Calculated properties

amorphous In-Ga-Zn oxide (In:Ga:Zn = 1:3:6), Zn atom (bonded to 4 O; to 5 O without the defect; 2.55 Å from the defect) at an O vacancy (charge +2; the missing O was bonded to 2 Ga and 2 Zn; nearest metals Zn at 2.4 Å, Ga at 2.4 Å, Zn at 2.5 Å, Ga at 3.0 Å and Zn at 3.1 Å) / r2SCAN (remark: such values missed their lab check; a learned potential made the glass) / ⁶⁷Zn quadrupole coupling constant (C_Q): 42.8 MHz / electric field gradient asymmetry parameter: 0.06
single layer of MoS2 in which 8.6 S per nm² have been exchanged for F, reaction S(surface) + HF(g) + 1/2 H2(g) → F(surface) + H2S(g), surface area of 1.40 nm² per cell / r²SCAN+rVV10 (remark: not checked against measurements; a rebuilt layer, which a real surface needn't reach) / mean reaction energy between zero coverage and this coverage: 1.35 eV / mean differential reaction energy over the coverage step from 5.7 per nm² to this coverage: 1.02 eV
gas-phase reaction Al(Me-amd)(CH3)2 → Al(CH3)3 + CH3NCNCH3, Me-amd: N,N'-dimethylacetamidinate / CCSD(T)//PBE0-D3(BJ) (remark: not checked against measurements) / reaction enthalpy ΔrH at T = 298 K: 271.8 kJ/mol
additional H atom in a-Ti42Si8N50, energetically preferred site at half saturation, equilibrated with an ideal H2 gas reservoir, averaged over cells / RPBE on rescaled r²SCAN geometries (remark: not checked against measurements; the glass itself settled at a site, which makes this unsure; a learned potential made the glass) / log10 gas pressure (bar, 25 °C): -6.2 / log10 gas pressure (bar, 100 °C): -3.6 / log10 gas pressure (bar, 400 °C): 1.1
SiF3I* → SiF2I* + F* on Ni/Si-terminated NiSi(111) / rev-vdW-DF2 (remark: this method missed its lab check; only an estimate, as no saddle converged) / activation energy from the adsorbed reactant: 0.34 eV / saddle-point energy with respect to the gaseous reactant: -0.05 eV
amorphous SiO2 with 4.1 F per nm², C atom (in C2H4O; bonded to H, O and C, and to O of the surface) of reacted MeCHO (inserted into a surface Si-O bond), coverage 0.69 per nm² / r²SCAN ΔSCF on r²SCAN+rVV10 geometries (remark: not checked against measurements; one small patch, and a learned potential made the glass; the surface is metastable, as it has a lower form; other products may be lower) / core-level C 1s binding-energy shift (relative to C bonded to H, O and C in gaseous MeCHO): 0.39 eV / initial-state part of the C 1s shift (relative to C bonded to H, O and C in gaseous MeCHO): 1.79 eV / final-state (screening) part of the C 1s shift (relative to C bonded to H, O and C in gaseous MeCHO): -1.40 eV
a free-standing (101) film of 5 cation layers cut from tetragonal (P42/nmc) ZrO2, indexed on a 3.6 × 3.6 × 5.2 Å cell, with 4 × (O replaced by NH) on each face per 45 Å² cell / r²SCAN+rVV10 (remark: not checked against measurements; sensitive to the arrangement of H; the k-mesh can miss a band edge) / mean ionization potential (IP) of the top and bottom surfaces: 5.13 eV / E_vac − E_CBM averaged over both faces: 1.35 eV / calculated band gap (counting any surface states): 3.78 eV
CH3N(CH)CH3/Ir(111) adsorption system / RPBE//rev-vdW-DF2 (remark: the same calculation in rev-vdW-DF2 missed its lab check) / E_form (ref. CH4(g), NH3(g), H2(g)): 3.41 eV
gas-phase dissociative ionization e⁻ + MoMeF → MoF + CH3⁺ + 2 e⁻ / PBE0-D3(BJ)//ωB97X-D3(BJ) (remark: not checked against measurements) / Eth (thermochemical, 0 K): 12.40 eV
GaN, P_N-H_i pair, charge 0, spin 1/2, about Cs symmetry, nucleus: P with 1 H at 1.69 Å and 4 Ga at 2.22 to 2.27 Å, part of the defect, 1.69 Å from the atom with the most spin / DD-PBE0 on HSE06 geometries (remark: this charge is never the stable one; the isotropic part lacks core polarization) / ³¹P Fermi contact hyperfine constant: 290 MHz / ³¹P anisotropic hyperfine coupling constant b (A∥ = a + 2b): 29.7 MHz
Pd2Si in No. 189, interstitial fluorine diffusion / r²SCAN+rVV10 on rescaled r²SCAN geometries (remark: not checked against measurements) / activation energy for migration along [001] neglecting zero-point energy: 1.38 eV / activation energy for migration parallel to [001] including r2SCAN zero-point energy: 1.38 eV
GaAs, F_As defect, charge +1, spin 1/2, about Cs symmetry, nucleus: Ga with 3 As at 2.40 to 2.42 Å, 4.21 Å from the atom with the most spin / DD-PBE0 on HSE06 geometries (remark: this charge is never the stable one; the isotropic part lacks core polarization) / ⁶⁹Ga isotropic hyperfine coupling: 38.7 MHz / axial hyperfine coupling constant b of ⁶⁹Ga (with A∥ = a + 2b): 18.2 MHz
AlSb in No. 216, substitutional Fe on the Al site at the (111) intrinsic stacking fault, charge state 0 / r2SCAN (remark: not checked against measurements) / E_seg at the site nearest the fault plane, negative for binding: -0.010 eV / minimum segregation energy among sites near the fault, negative if attractive: -0.015 eV / Δγ per 1% of sites (dilute random solution estimate): -0.3 mJ/m²
biaxially strained (−1.5%) clean Si(001)-(2×1), reaction N (adatom) + Si (top layer) → N (top layer) + Si (adatom) (incorporation of an adatom), A = 2.29 nm² per surface cell / rev-vdW-DF2//r²SCAN+rVV10 (remark: not checked against measurements) / incorporation energy E_inc, negative for favourable incorporation: -0.61 eV
near-interfacial V_O defect with one H atom added, a-Al2O3 on a-In3GaZn2O8, 5.2 Å into the a-Al2O3 from interface 1 / HSE06 (remark: one site in one model; shallow levels aren't counted; the passivant doesn't stay bonded at the defect; includes a wider rearrangement of the stack) / equilibrium charge state over the entire bandgap of amorphous In3GaZn2O8: 3 e
gas-phase reaction TaF4(NH2) → TaF3(NH2) + F / a collision-limit estimate on r²SCAN-D4//PBE0-D3(BJ) (remark: not checked against measurements) / upper bound on log10(k∞/s⁻¹) at 200 °C: -49.0 / upper bound on log10(k∞/s⁻¹) at 300 °C: -37.3 / upper bound on log10(k∞/s⁻¹) at 400 °C: -29.1